First-principles data

r2SCAN+rVV10 gives Pt(MeCp)Me3 adsorbed on bare Si0.5Ge0.5(100), with buckled dimers (p(2×2)) (coverage 0.82 per nm², reacted: split into PtC8H13 (on Ge and Si) and CH3 (on Si), 4 Pt-C bonds opened) (remark: this method missed its lab check; one random arrangement of the alloy; other products may be lower) a reactive adsorption energy from the gas (negative if exothermic) of -2.90 eV.

r2SCAN+rVV10 gives SiHMe3 adsorbed on bare Ru(0001) (coverage 0.99 per nm², reacted: split into SiC3H9 (on Ru) and H (on Ru), 1 Si-H bond opened) (remark: this method missed its lab check; other products may be lower) a reactive adsorption energy from the gas (negative if exothermic) of -2.14 eV.

vdW-DF2 gives CH2 on Ir(111) with one fcc-hollow O per four surface Ir atoms in a (2×2) arrangement (coverage 0.98 per nm², reacted: split into CH (on Ir and O) and H (on Ir), 1 C-H bond opened) (remark: not checked against measurements; other products may be lower) a reactive adsorption energy from the gas (negative if exothermic) of -3.94 eV.

RPBE-D3//r2SCAN+rVV10 predicts that BCl3 adsorbed on amorphous SiO2 with 4.1 F per nm² (coverage 0.69 per nm², reacted: split into BCl2 (on O) and Cl (on Si), 1 B-Cl bond opened) (remark: not checked against measurements; one small patch, and a learned potential made the glass; the surface is metastable, as it has a lower form; other products may be lower) has a reactive adsorption energy from the gas (negative if exothermic) of -1.22 eV.

HSE06-D3//r2SCAN+rVV10 predicts that AlMeCl2 adsorbed on bare Si(100), with buckled dimers (p(2×2)) (coverage 0.85 per nm², reacted: split into AlCl2 (on Si) and CH3 (on Si), 1 Al-C bond opened) (remark: the same calculation in r2SCAN+rVV10 missed its lab check; counts from the monomer, though the vapour can be largely dimers; other products may be lower) has a reactive adsorption energy from the gas (negative if exothermic) of -2.74 eV.

r2SCAN+rVV10 predicts that acetylacetone (enol) adsorbed on bare bixbyite In2O3(111) (coverage 0.56 per nm², reacted: split into C5H7O2 (on In) and H (on O), 1 O-H bond opened) (remark: other products may be lower) has a reactive adsorption energy from the gas (negative if exothermic) of -2.73 eV.

HSE06-D3//r2SCAN+rVV10 predicts that HBr adsorbed on fluorinated bixbyite Y2O3(111), with 3.1 bridging F per nm² (coverage 0.52 per nm², reacted: split into Br (on Y) and H (on O), 1 Br-H bond opened) (remark: not checked against measurements; other products may be lower) has a reactive adsorption energy from the gas (negative if exothermic) of -3.02 eV.

HSE06-D3//r2SCAN+rVV10 predicts that the O adatom on H-terminated Ge(100)(2×1), both atoms of each dimer bearing one H (coverage 0.78 per nm², reacted: OH (with H from the surface, on Ge)) (remark: not checked against measurements; other products may be lower) has a reactive adsorption energy from the gas (negative if exothermic) of -5.22 eV.